First-principles data

thortveitite-type manganese pyroarsenate, ferromagnetic order / DFT-HSE06 (remark: doubtful: it includes the strain energy of another functional's geometry) / formation energy per atom -1.64 eV atom⁻¹
Al$_{2}$AgPd$_{6}$ [Fmmm] / DFT (LDA) (remark: doubtful: it includes the strain energy of another functional's geometry) / formation energy per atom -0.54 eV atom⁻¹
Ta3WAs4 [P-1] / DFT-r2SCAN / formation energy per atom -0.43 eV atom⁻¹
SnSiNi$_{6}$Ge$_{4}$ [P6/mmm] / DFT-PBEsol / formation energy per atom -0.28 eV atom⁻¹
GeSi$_{4}$C$_{2}$ [R3m] / rev-vdW-DF2 (remark: doubtful: it includes the strain energy of another functional's geometry) / formation energy per atom 0.35 eV atom⁻¹
WPd$_{3}$Se$_{5}$ [R3] / DFT-r2SCAN / formation energy per atom -0.04 eV atom⁻¹
NiRuSc$_{2}$ [Fm$\bar{3}$m] / DFT-r2SCAN / formation energy per atom -0.59 eV atom⁻¹
CuAgIn2S3Te [Cm] / rMS-RPBEl (remark: doubtful: it includes the strain energy of another functional's geometry) / formation energy per atom -0.30 eV atom⁻¹
Sn$_{2}$Sr$_{3}$GeF$_{18}$ [R32] / DFT-PBEsol / formation energy per atom -3.07 eV atom⁻¹
tetraarsenic triselenide [R$\bar{3}$m] / HSE06+D3(BJ) (remark: doubtful: it includes the strain energy of another functional's geometry) / formation energy per atom -0.05 eV atom⁻¹
ZnIrCl6 [R-3] / vdW-DF-C09 (remark: doubtful: it includes the strain energy of another functional's geometry) / formation energy per atom -0.89 eV atom⁻¹
HgZnSi$_{2}$P$_{4}$ [I$\bar{4}$] / DFT-PBEsol / formation energy per atom -0.21 eV atom⁻¹
BiSc$_{2}$Y$_{2}$Se$_{3}$ [Cmmm] / DFT-HSE06 / formation energy per atom -1.61 eV atom⁻¹
WTi4 [C2/m] / DFT (LDA) (remark: doubtful: it includes the strain energy of another functional's geometry) / formation energy per atom 0.02 eV atom⁻¹
NiRhPt [P3m1] / AM05 (remark: doubtful: it includes the strain energy of another functional's geometry) / formation energy per atom 0.08 eV atom⁻¹
AuCuNi$_{2}$Se$_{8}$ [C2/m] / optPBE-vdW (remark: doubtful: it includes the strain energy of another functional's geometry) / formation energy per atom -0.14 eV atom⁻¹